First-principles data

wet-etch step in which aqueous H2O2 breaks the Nb-O bond of the Nb2O5 cluster model NbO(OH)2-ONbO(OH)2 while keeping its own O-O bond, 3 additional explicit water molecules, 1 M etchant, pathway in which the metal first binds the incoming group; PBE0-D3(BJ)/SMD//B3LYP-D4 (remark: this method missed its lab check; the change with temperature is unreliable; the metal has fewer neighbors than in many solids, so may react far more easily than its film; the metal may hold too few waters; ωB97M-V's barriers on metals are below measured ones; forms with a further bridge, which can be much lower, were left out); log10 of the per-bond transition state theory rate in s⁻¹ at 80 °C in 1 M etchant: 8.2
platinum (111) surface, bare before adsorption, with 7.5 × 10¹⁴ Cl atoms/cm² adsorbed, 0.80 nm^2 surface supercell; r²SCAN+rVV10 (remark: r2SCAN+rVV10's magnetism here may be an artefact); total number of ruptured back bonds in the cell: 0.0
amorphous SiO2 with 4.1 OH per nm², etch step (*O)2Si(OH)2 + H2O(g) → (*O)Si(OH)3 + *OH (H2O breaking the Si-O back bond; once the site has reacted with 1 H2O), at the Si that starts bonded to O at 1.62, O at 1.63, O at 1.63 and O at 1.64 Å, whose 1.63 Å bond breaks, 1.45 nm² cell; r²SCAN+rVV10 (remark: one patch of a glass that a learned potential made; one site of one small amorphous model; the surface is metastable, as it has a lower form); slab valence band maximum (VBM) including surface states, relative to vacuum, before reaction: -7.89 eV; lowest unoccupied orbital energy of the initial slab on the absolute vacuum scale: -1.90 eV; Δμz per cell (TS − initial surface, z pointing out of the surface): 0.52 e Å
low-density a-InGaZnO4 model with ρ = 5.53 g·cm⁻³, O atom (bonded to 2 In and 1 Ga at 1.84 to 2.15 Å), pristine, quenched model 2; HSE06 on r²SCAN geometries (remark: such values missed their lab check; a learned potential made the glass); ¹⁷O quadrupole coupling constant (C_Q): 5.42 MHz
O at the Σ11 (113)[1-10] symmetric tilt grain boundary in fcc Cu, interstitial dopant, areal concentration 4.72×10¹⁸ m⁻²; r²SCAN + Landauer transport (remark: this method missed its lab check on pure metals' clean boundaries; may not be converged); segregation-induced change in GB specific resistance: 0.621 fΩ m²; resistance-area product: 0.686 fΩ m²; mean probability of electron backscattering at the interface: 43.7 %; conductance per area from the Landauer formula: 0.6378 ×10¹⁵ S/m²
Al3Zr in Pm-3m, oxygen in an interstitial position; RPBE (remark: not checked against measurements); formation energy relative to the most stable O site in the extreme Al-rich limit, where a native defect has zero formation energy: 0.40 eV; formation energy relative to the most stable O site in the extreme Zr-rich limit, where a native defect has zero formation energy: 0.00 eV; ΔEf relative to the most stable O site (midpoint chemical potentials): 0.00 eV
oxidation of the Si-Si bond in the SiGe cluster model SiH(GeH3)2-SiH3 by aqueous H2O2, 3 extra explicit H2O, [etchant] = 1 M, multistep oxidation, not the lowest path found; ωB97M-V/SMD//B3LYP-D4 (remark: this method missed its lab check); Δ‡G at 25 °C (greatest increase from the reactants or any preceding local minimum): 134.3 kJ mol⁻¹
HfO4Zr in Pc, substitutional gallium impurity at the hafnium site, polar orthorhombic phase, Hf and Zr in alternate (001) planes, charge +1, spin 1, about C1 symmetry, nucleus: Ga with 5 O at 1.90 to 2.04 Å, part of the defect, 2.01 Å from the atom with the most spin; r²SCAN on HSE06 geometries (remark: a lower, rearranged state exists); e²qQ/h for ⁶⁹Ga: -15.3 MHz; atomic spin population (Voronoi partitioning): -0.011 electrons
GaN/Si3N4 heterostructure formed on the polar surfaces of GaN, N atom (bonded to 2 Si at 1.61 to 1.64 Å with an angle of 142°; 2.7 Å from the defect's centre; 3.5 Å into the amorphous Si3N4 from the interface at the Ga face (0001) of GaN) at an N vacancy (charge 0; spin moment 1 μB; 5.1 Å into the amorphous Si3N4 from the interface at the Ga face (0001) of GaN) in a stack; PBEsol ΔSCF on HSE06 geometries (remark: atoms' shifts narrowly missed their lab check; one small model of the interface; includes a wider rearrangement of the stack; atoms move off their sites; includes this model's interface dipole); ΔE_init(N 1s) relative to the mean binding energy inside defect-free GaN: -2.29 eV; core-hole screening term in the nitrogen 1s photoemission shift from the mean line inside the GaN before the defect is introduced: 0.50 eV
MoSi2 in I4/mmm, free-standing 0.77 nm diameter [001] nanowire, 27 atoms per repeat, as Mo9Si18, 300 K, current along the wire; PBEsol + non-self-consistent spin-orbit coupling on rescaled r²SCAN geometries (remark: not checked against measurements); ballistic conductance at E − EF = -0.2 eV: 6.18 G₀; ballistic conductance at E − EF = -0.1 eV: 6.63 G₀; ballistic conductance at E − EF = +0.1 eV: 4.65 G₀; ballistic conductance at E − EF = +0.2 eV: 4.11 G₀
adsorbed layer of H atoms on Al-terminated theta-CuAl2(001), cell cross-section 1.46 nm^2; rev-vdW-DF2 (remark: the surface itself rearranges); work function at a coverage of 13.7 per nm²: 5.45 eV; average net Bader charge on each adsorbate at 13.7 nm^-2: -0.74 e; work function at a coverage of 16.4 per nm²: 5.30 eV; average net Bader charge on each adsorbate at 16.4 nm^-2: -0.74 e; work function at a coverage of 24.0 per nm²: 5.38 eV; average net Bader charge on each adsorbate at 24.0 nm^-2: -0.75 e
amorphous InZnO_x (In/Zn = 1/3), In atom (bonded to 6 O at 2.16 to 2.23 Å), pristine, quenched model 2; LAK on r²SCAN geometries (remark: such values missed their lab check, which had only other elements; a learned potential made the glass); ¹¹⁵In NQCC (C_Q): -112 MHz
free-standing pristine monolayer 1T-HfS2; HSE06+rVV10 on r²SCAN+rVV10 geometries; ε_HOMO relative to E_vac: -7.04 eV; E_LUMO − E_vac: -4.94 eV
a free-standing (-111) film of 10 cation layers cut from monoclinic (P21/c) HfO2, bare; r²SCAN+rVV10 (remark: not checked against measurements); surface stress along the 6.69 Å cell edge (tensile positive): 3.99 N/m; surface stress f⊥ (perpendicular to the 6.69 Å cell edge, positive for tension): 2.47 N/m; magnitude of the shear component of the surface stress along the 6.69 Å axis: 0.10 N/m
the reaction chd* → cyclo[CH2CHCHCHCHCH]* + H* on Al-terminated γ-TiAl(110), chd: 1,3-cyclohexadiene; RPBE//rev-vdW-DF2; ETS − E(gas-phase reactant): 1.21 eV
perovskite SrTiO3 with 1 La for Sr and 1 Al for Ti in 4 formula units, lowest arrangement found, (001) film at +3% biaxial strain, space group P1, pseudocubic axes a ≤ b; GGA-PBEsol (remark: not checked against measurements; for one orientation of the dopants; the cell is polar, so this may be a frozen ferroelectric's response; omits the quantum motion that keeps real SrTiO3 non-polar; includes local shifts around the defects); polarization estimated from nominal ionic charges: 18.8 μC cm⁻²